Computed values

We ran r2SCAN+rVV10 on Cl substituting for Mo at the coincidence interface of tetragonal MoSi2(110) with bilayer graphene (lowest-energy site, 0.71 nm² per solute atom, 4:13 surface-cell supercell match, 13.9° in-plane twist, strain of 2.1% and 1.8% applied to graphene) (remark: an idealized interface, with no sites tried inside the graphene) and found that its distance between the chlorine solute and its closest silicon neighbor is 2.27 angstrom, its distance between the chlorine solute and its closest carbon neighbor is 2.93 angstrom, its Bader charge of solute Cl is -0.85 e and its site volume of the Cl solute from Voronoi tessellation is 19.1 Å3.